FePt2Au in #166, (11-20) surface, 6.9 Å slab by PBEsol => work function Φ 4.95 eV
MgCuIn4 in I4/mcm, Au substituting for Cu, 1 in 4 by LDA (remark: doubtful: it includes the strain energy of another functional's geometry) => substitutional energy -0.92 eV
Ti2Te3 in #12, (010) surface, 7.5 Å slab by r2SCAN => ionization potential 4.54 eV
Ag2CuTiS4 in #121, vanadium-on-titanium substitution, on 1 of 4 sublattice sites by LDA (remark: doubtful: it includes the strain energy of another functional's geometry) => substitutional energy 0.82 eV